Simulation summary

orthorhombic H10 N2 O6 P2 in Pccn by r2SCAN+rVV10 → average Bader volume per N atom 16.8 Å^3, average Bader volume per H atom 2.4 Å^3, average Bader volume per P atom 5.6 Å^3, average Bader volume per O atom 18.6 Å^3
triclinic As2 Li1 Na1 S4 in P1 by r2SCAN → energy above the convex hull 6 meV atom⁻¹, cohesive energy E_c 3.23 eV per atom, mass density 2.92 g cm⁻³
Ba2AuZn3In4 in P-4m2 by r2SCAN → N(E_F) 0.46 per eV per atom
monoclinic Ga1 La1 Te2 in P21/m by r2SCAN+rVV10 → average Bader volume per La atom 22.6 Å^3, average Bader volume per Ga atom 20.2 Å^3, average Bader volume per Te atom 37.3 Å^3
monoclinic O9 Pd1 V3 in C2/c by r2SCAN → enthalpy of formation -2.06 eV per atom
trigonal F6 Hg2 Nb1 in P-31m by r2SCAN+rVV10 → absorptive part of the interband relative permittivity at 3 eV 4.1, absorptive part of the interband relative permittivity at 5 eV 1.0
Pd6Cu5Sn in Cmmm by r2SCAN → average Bader volume per Pd atom 16.0 Å^3, average Bader volume per Cu atom 11.2 Å^3, average Bader volume per Sn atom 14.5 Å^3
tetragonal CaAlCmO4 in I4mm by r2SCAN → atomic volume 11.6 Å³/atom
tetragonal Pd3 Sn4 Y2 Zn1 in P-4m2 by r2SCAN → ħω_p (intraband, unscreened) 4.37 eV, smallest eigenvalue of the unscreened plasma frequency tensor 3.55 eV, lowest plasmon energy ħω_pl 13.68 eV, α_s (opaque sample) 44 %, visible light transmittance of a 10 nm film 28 %, width of the energy range where the principal components of Re ε differ in sign 0.00 eV
orthorhombic Pd5 Pt2 Zr1 in Pbam by r2SCAN → electric field gradient V_zz at Zr 3.68 ×10²¹ V/m², EFG asymmetry parameter η at the Zr site 0.00, Zr quadrupolar coupling magnitude 15.7 MHz, position of the highest-frequency peak in the zirconium NQR spectrum 4.70 MHz
trigonal Ba3 Ce1 Fe2 O8 in P-3m1 by r2SCAN+U → calculated energy gap 2.05 eV
monoclinic Ag3 Br1 Cl2 in Cc by r2SCAN + spin-orbit coupling → valence-band spin splitting Δ_v 14 meV, energy separation of the spin-split conduction bands 0.00 meV